Computed values

Compound	Symmetry	System	Method	Remark	Result
theta-Al2O3	-	+1.12% shear, axes [100] and [010]	DFT-r2SCAN	-	reciprocal of the direction-averaged inverse hole effective mass 4.033 m0; energy difference ΔE with respect to the unstrained lattice 0.503 meV per atom; shear stress 1.502 GPa
pyrite-type PtN2	-	-	DFT (LDA)	-	reciprocal of the direction-averaged inverse hole effective mass 0.273 m0
Li5NBr2	Immm, no. 71	-	TASK	doubtful	reciprocal of the direction-averaged inverse hole effective mass 4.680 m0
C4Cl3CoO4Si	R3, no. 146	at 4.5 GPa	HSE06+D3	doubtful	reciprocal of the direction-averaged inverse hole effective mass 6.177 m0